Computed values

Cmcm La3TaO7(110) on Fd-3m Ge(111) by r2SCAN+rVV10 => ideal work of separation 1.14 J m-2, minimum distance across the interface d_min 1.81 Å, interface dipole potential step ΔV -1.49 eV